First-principles data

Compound & Case & Theory & Remark & Result \\
\hline
α-cristobalite SiO2(101) surface with 4.9 single silanol groups per nm² & C atom (in C6H20HfLaN3O2; bonded to 3 H, N and La) of the adsorbed product of the step La-O-H* + Hf(NMe2)4 → La-O-Hf(NMe2)3* + HNMe2 (earlier: LaCp3 binds at O-H and loses Cp as CpH, then H2O replaces the grafted group's Cp with OH, releasing CpH (twice)), adsorbed at an areal density of 0.61/nm² & PBEsol ΔSCF on r2SCAN+rVV10 geometries & not checked against measurements; the product may have lower forms; less sure, as electrons probably drifted into a level that the hole pulls down & C 1s CLS referenced to C bonded to 3 H and N in free Hf(NMe2)4, average of 8 like atoms 0.76 eV \\
O-covered Ir(111) (0.25 ML, fcc sites, 2×2) & C atom (bonded to H and C, and to O of the surface) of intact adsorbed C2H2, adsorbed at an areal density of 0.98/nm² & r2SCAN ΔSCF on r2SCAN+rVV10 geometries & not checked against measurements; a bond of the surface opens & C 1s core-level shift relative to C bonded to H and C in gas-phase C2H2 (adsorbate-free surface's work function added) -0.57 eV; initial-state part of the C 1s shift (relative to C bonded to H and C in gaseous C2H2, after adding the adsorbate-free surface's work function) 3.65 eV; final-state (screening) part of the C 1s shift (relative to C bonded to H and C in gaseous C2H2, after adding the adsorbate-free surface's work function) -4.22 eV \\
hydroxylated β-Ga2O3(010) at a terminal OH coverage of 5.8 nm⁻² and a bridging OH coverage of 5.8 nm⁻² & C atom (in CHO2; bonded to H and 2 O) of the adsorbed product of the step OH* + HCOOH → O2CH* + H2O, adsorbed at an areal density of 0.73/nm² & r2SCAN ΔSCF on r2SCAN+rVV10 geometries & not checked against measurements; the product may have lower forms; less sure, as electrons probably drifted into a level that the hole pulls down & shift in carbon 1s binding energy from that of carbon bonded to H and 2 O in HCOOH vapour -1.85 eV; ΔEFS(C 1s) relative to C bonded to H and 2 O in gaseous HCOOH -1.84 eV \\
clean Mo(110) & C atom (bonded to 3 C, and to Mo of the surface) of intact adsorbed (2,4-dimethylpentadienyl)(ethylcyclopentadienyl)ruthenium, adsorbed at an areal density of 0.89/nm² & PBEsol ΔSCF on r2SCAN+rVV10 geometries & not checked against measurements; partly dissociated, with a bond stretched by over 18% & core-level C 1s binding-energy shift (relative to C bonded to 3 C and Ru in gaseous Ru(EtCp)(dmpd), 1.43, 1.43, 1.51 and 2.15 Å from its heavy neighbours, after adding the adsorbate-free surface's work function) -1.34 eV \\